With the study of doping limits (r²SCAN+rVV10, against HSE06's band edges), we obtain for arsenic selenide (As2Se3) (space group P21/c, no. 14) a n-type doping limit below the conduction-band bottom of 0.23 eV, a p-type doping limit above the valence-band top of -0.08 eV and a higher doping limit of 0.23 eV.